Calculated properties

crystal & space group & functional & result \\
\hline
Ga$_2$LiN$_4$V & I$\bar{4}$2m & DFT (PBEsol) & maximum e$_{33}$ over all orientations 0.21 C/m2; maximum longitudinal piezoelectric strain coefficient d 1.0 pC/N; maximum longitudinal piezoelectric voltage coefficient 8.2 mV m/N; maximum shear piezoelectric coefficient over all crystal orientations 2.6 pC/N; hydrostatic piezoelectric strain constant 0.0 pC/N; max. k_t² 0.1 % \\
Mg$_2$N$_3$V & Cc & DFT (r2SCAN) & maximum e$_{33}$ over all orientations 3.11 C/m2; maximum longitudinal piezoelectric coefficient d$_{33}$ 34.9 pC/N; maximum longitudinal piezoelectric voltage coefficient 122.0 mV m/N; maximum shear piezoelectric coefficient over all crystal orientations 35.6 pC/N; hydrostatic piezoelectric strain constant 18.7 pC/N; max. k_t² 29.1 % \\
Al$_2$ILiSe$_3$ & Cm & DFT (PBEsol) & maximum e$_{33}$ over all orientations 0.16 C/m2; maximum longitudinal piezoelectric strain coefficient d 5.8 pC/N; maximum longitudinal piezoelectric voltage coefficient 90.3 mV m/N; maximum shear piezoelectric coefficient over all crystal orientations 13.0 pC/N; hydrostatic piezoelectric strain constant 4.4 pC/N; max. k_t² 0.8 % \\
KHCO$_3$ & P1 & DFT (PBEsol) & maximum e$_{33}$ over all orientations 0.88 C/m2; maximum longitudinal piezoelectric strain coefficient d 33.0 pC/N; maximum longitudinal piezoelectric voltage coefficient 441.3 mV m/N; maximum shear piezoelectric coefficient over all crystal orientations 65.0 pC/N; hydrostatic piezoelectric strain constant 8.8 pC/N; max. k_t² 21.7 % \\